Calculations on the initial uptake of bis(ethylcyclopentadienyl)ruthenium after the inhibitor aniline (100 Pa; a full layer wherever it stays) on Ru(0001) (clean) vs. a-Ta2O5 (4.7 OH nm⁻²) (under 10 Pa of precursor) with transition-state theory on r²SCAN+rVV10 (no better than guessing on published processes) (remark: this method missed its lab check on sticking probabilities; first steps on ideal surfaces, not a film's selectivity; one patch of a glass that a learned potential made; the slab has a lower form; this approach missed its lab check on selectivity; uptake on Ru(0001) may be too high; uptake on Ta2O5 is rough) yield a lg of the substrate-to-substrate uptake rate ratio, Ru(0001) divided by Ta2O5, T = 250 °C of 36.4 and a lg of the substrate-to-substrate uptake rate ratio, Ru(0001) divided by Ta2O5, T = 350 °C of 31.5.